First-principles data

| Crystal | System | Functional | Remark | Thermochemical threshold energy at 0 K [eV] |
|---|---|---|---|---|
| gas-phase electron-impact reaction e + CH$_{2}$(SiCl$_{3}$)$_{2}$ → SiCl$_{3}$CH$_{2}$⁺ + SiCl$_{3}$ + 2e with rearrangement of the cation | parent molecule: bis(trichlorosilyl)methane | PBE0-D3(BJ)//ωB97X-D3(BJ) | not checked against measurements | 12.40 |
| gas-phase dissociative ionization e⁻ + AlF3(py) → AlF2(py) + F⁺ + 2 e⁻ | py: pyridine | ωB97M-V//ωB97X-D3(BJ) | not checked against measurements | 24.65 |
| gas-phase ion-pair formation e⁻ + BF3(PMe3) → BF3⁻ + PMe3⁺ + e⁻ | - | r²SCAN-D4//ωB97X-D3(BJ) | not checked against measurements | 8.67 |
| gas-phase dissociative ionization e⁻ + nPrSH → CH3CH2CH2S⁺ (rearranged) + H + 2 e⁻ | parent molecule: 1-propanethiol | ωB97M-V//ωB97X-D3(BJ) | not checked against measurements | 10.55 |